First-principles data

| formula | symmetry | case | functional | remark | principal component of A(¹⁷O) with the smallest absolute value [MHz] | ¹⁷O HFC principal value A_ii (second largest in magnitude) [MHz] | ¹⁷O A-tensor eigenvalue of largest magnitude [MHz] | core-polarization contribution to the ¹⁷O isotropic hyperfine coupling constant [MHz] |
|---|---|---|---|---|---|---|---|---|
| α-quartz SiO2 | P3221 | Al on Si's site next to As on Si's site, charge -1, spin 1/2, about C1 symmetry, nucleus: O with 2 Si at 1.62 Å, 4.19 Å from the atom with the most spin | HSE | this charge is never the stable one | -1.36 | -1.44 | -8.74 | 1.86 |
| theta-aluminium oxide | - | vacancy on the oxygen sublattice (V_O), charge -1, spin 1/2, on the O site with 3 Al at a mean 1.79 Å, about Cs symmetry, nucleus: O with 4 Al at 1.88 to 1.98 Å, 4.4 Å from the atom with the most spin, mean of 2 alike | HSE | - | -33.6 | -33.8 | -44.3 | 2.02 |
| monoclinic HfO2 | P21/c | Mg on Hf's site next to interstitial H, charge 0, spin 1/2, about C1 symmetry, nucleus: O with 1 Mg at 2.13 Å and 3 Hf at 2.14 to 2.22 Å, 2.6 Å from the atom with the most spin | HSE | this charge is never the stable one | 0.10 | 0.33 | -14.8 | 3.99 |